Calculated properties

- ZrSe3 [P21/m, no. 11]: HSE calculated band gap 1.05 eV [observed: optical gap 1.25 eV (ZrSe3 type)]
- antiperovskite Mn3CuN [Pm-3m]: r²SCAN calculated band gap 0.00 eV